[HISS] ordered Hf0.5Zr0.5Co2 (P-3m1, #164) (remark: doubtful: the cell isn't fully relaxed): magnetic moment per atom = 0.66 Bohr magnetons per atom
[r²SCAN+rVV10+SOC] ordered In0.8Ga0.2Sb (R-3m, #166) (remark: doubtful: it includes the strain energy of another functional's geometry): ΔH_f = -0.04 eV per atom
[HISS] C2H4S2 (Pna2_1, #33), at 4.5 GPa: computed smallest valence-to-conduction band gap at the same k-point = 3.522 eV
[TPSS] MgSnN2 (Cm): average volume per atom = 14.3 A^3/atom
[SevenNet-l3i5 (machine-learned potential)] TaCoNi2 (I4/mmm, #139): compression modulus = 200 GPa
[rVV10] Ba2IrO4 (I4/mmm, #139), +1.6% isotropic strain within the (100) plane: DOS within ~0.2 eV of E_F = 0.532 states/eV per atom
[optB88-vdW] TiMoCN (P4/mmm, #123) (remark: without LO-TO splitting): top zone-centre optical mode = 578 cm-1
[EAM (force field)] Fe14CoNi (I4/mmm): average volume per atom = 11.7 A^3/atom
[LDA] C5H3Cl2HgI2P (C2/c, #15): orientationally averaged effective hole mass (harmonic average) = 0.709 m0
[HSE] ScMo5 (C2/m, #12): computed VBM–CBM gap = 0.00 eV
[SevenNet-l3i5 (machine-learned potential)] Mg3Hg2Se5 (R3m): elastic modulus C44 = 13.47 GPa, ν_H = 0.339, polycrystalline P-wave velocity = 3.559 km/s, S-wave velocity of the polycrystalline material = 1.758 km/s, Θ_D (elastic) = 192.1 K
[GGA-PBEsol] Ta12IrRh3 (Fm-3, #202): average volume per atom = 16.7 A^3/atom